Simulation summary

The (100) surface of TiNb7 (I4/mmm) was studied in DFT-LDA, where its work function equals 4.78 eV. ordered Hg0.25Cd0.75 (#194) was studied in r2SCAN, with faces that a learned potential relaxed and DFT didn't, where its formation energy of a 5 nm particle, from slabs that a learned potential relaxed and DFT didn't equals 0.123 eV per atom. Sc2S (P-3m1) was studied in r2SCAN+rVV10, where its energy of formation equals -1.42 eV per atom. Within r2SCAN+rVV10, Zn2(BO3)(OH) (#4) is found to have a density of 3.86 g/cm³, an energy above competing phases of 26 meV/atom and a cohesive energy of 4.78 eV/atom. Within r2SCAN meta-GGA, LiHfGe (#139) is found to have a shear modulus of 62 GPa and a Young's modulus of 150 GPa. Within r2SCAN meta-GGA, the (001) surface of Zr3W(P2O7)4 (#1) is found to have a surface energy of 0.88 J/m². CdAlAsSe (#160) (carriers: holes) was studied in full matrix elements in PBEsol, on HSE06's bands, where its hole mobility from full matrix elements equals 150 cm²/(V s). Within r2SCAN+rVV10, the (0001) surface of KErTe2 (#166) is found to have a surface energy of 0.53 J/m². barium hexathiohypodiphosphate (Ba2P2S6) (#14) was studied in r2SCAN+rVV10, where its density equals 3.44 g/cm³, its energy above competing phases equals -64 meV/atom and its cohesive energy equals 4.40 eV/atom. Within r2SCAN meta-GGA, β-tungsten oxide (W10O29) is found to have a bulk modulus of 170 GPa. Within r2SCAN meta-GGA, Cu at infinite dilution in Ta3AlC2 MAX phase is found to have a heat of solution of Cu of 0.82 eV, a heat of solution of Cu at saturation of 1.04 eV, a change of volume by one atom of Cu of -0.4 Å³ and an excess of the heat at saturation over that from the element of 0.22 eV. Within r2SCAN meta-GGA, Mg3Mo2O9 (#11) is found to have a hole self-trapping energy of 0.99 eV, a depth of the self-trapped hole's level of 2.17 eV and a depth of the level of a hole self-trapped on O of 2.17 eV. Within r2SCAN meta-GGA, HfIrGa (#189) is found to have a density of 14.64 g/cm³, an energy above competing phases of -69 meV/atom, a cohesive energy of 6.37 eV/atom and a states at Fermi level of 0.31 per eV per atom. SrGaAs (P3m1) was studied in r2SCAN meta-GGA, where its energy of formation equals -0.84 eV per atom. The (010) surface of ordered Ba0.5Ca0.5TiO3 (#38) was studied in r2SCAN+rVV10, where its surface energy equals 1.27 J/m². ZnZrNb2O8 (#3) was studied in r2SCAN+rVV10, where its density equals 5.64 g/cm³, its energy above competing phases equals 19 meV/atom and its cohesive energy equals 6.62 eV/atom. Cs3IrF7 (#127) was studied in HSE06 hybrid DFT, where its theoretical least direct gap equals 2.14 eV. Cs3VSe4 (#217) was studied in r2SCAN meta-GGA, where its density-of-states mass of the electrons equals 2.20 mₑ, its density-of-states mass of the holes equals 4.07 mₑ, its electrons' least distance to the next band, among the states near their edge equals 0.00 eV, its electron mass in the lightest direction equals 1.47 mₑ, its electron mass in the heaviest direction equals 1.47 mₑ and its distance from the electrons' edge to the other spin's equals 0.00 eV. The (11-20) surface of Sc2Ir3Al (#164) was studied in r2SCAN meta-GGA, where its surface energy equals 2.15 J/m². The (110) surface of rock-salt CaO (Fm-3m) was studied in the study of adsorption in HSE06+D4 (starting from r2SCAN's structures), where its adsorption energy of F by HSE06+D4 equals 0.448 eV. Within r2SCAN+rVV10, against HSE06's band edges, interstitial Br in InAsSe3 (Cmc21) is found to have a defect's donor level, below the conduction-band bottom of 0.31 eV, a defect's acceptor level, above the valence-band top of 0.91 eV and a defect's deepest level, from the nearer band edge of 0.31 eV. Within r2SCAN meta-GGA, CeCu4Al2 (I4/mmm) is found to have a root-mean-square Fermi velocity of 2.91 10⁵ m/s, a plasma frequency along a of 2.93 eV, a plasma frequency along b of 2.93 eV and a plasma frequency along c of 3.07 eV. Within r2SCAN+rVV10, ordered Cd0.5Zn0.5PbAs2 (#82) is found to have a density of 6.65 g/cm³, an energy above competing phases of 104 meV/atom, a cohesive energy of 2.74 eV/atom and a states at Fermi level of 0.02 per eV per atom. Within HSE06 hybrid DFT, Ag2HgSnSe2S2 (C2) is found to have a theoretical least direct gap of 0.75 eV and a theoretical band gap with spin-orbit coupling of 0.71 eV. Sr5CuNb36O96 (#1) was studied in r2SCAN meta-GGA, where its density equals 4.97 g/cm³, its energy above competing phases equals 20 meV/atom and its cohesive energy equals 6.67 eV/atom. Within r2SCAN meta-GGA, Sr3CdO4 (Pm-3m) is found to have a net moment of 0.00 μB per atom. Sb3Te2 (P-3m1) was studied in r2SCAN meta-GGA, where its density equals 6.19 g/cm³, its energy above competing phases equals 6 meV/atom, its cohesive energy equals 2.51 eV/atom and its states at Fermi level equals 0.03 per eV per atom. YSn3 (#63) was studied in r2SCAN meta-GGA, where its mean energy of a set of vacancies equals 1.40 eV. Within a hydrogen-like model (on r2SCAN+rVV10's band mass), Rh on Mg's site in Mg2Ga2SeS4 (P-3m1) (remark: a hydrogen-like estimate) is found to have a defect's donor level by HSE06, below the conduction-band bottom of 0.03 eV and a defect's deepest level by HSE06, from the nearer band edge of 0.03 eV. Within r2SCAN+rVV10, ThSiS (#139) is found to have a net moment of 0.00 μB per atom. tetragonal yttrium pyrogermanate was studied in HSE06 hybrid DFT, where its theoretical least direct gap equals 5.77 eV and its theoretical band gap with spin-orbit coupling equals 5.77 eV. Within G₀W₀@r2SCAN (with r2SCAN's spin-orbit coupling added), M'-YTaO4 (P2/c) is found to have a theoretical least direct gap by G0W0 with spin-orbit coupling of 6.71 eV and a theoretical excess of the least direct gap over the band gap by G0W0 with spin-orbit coupling of 0.44 eV.